Calculated properties

[r²SCAN+rVV10] single W adatom on the Cu(100) surface whose outermost layer is one-quarter Mg (remark: the adatom is metastable, as it's lower once it enters or rearranges the surface; functionals disagree on its spin; the added element's arrangement is assumed): energy change on exchange with a surface atom = -1.853 eV
[r²SCAN+rVV10] one adsorbed Ir atom on a (111)-oriented Al substrate compressed by 3% along both in-plane directions: energy change on exchange with a surface atom = -2.057 eV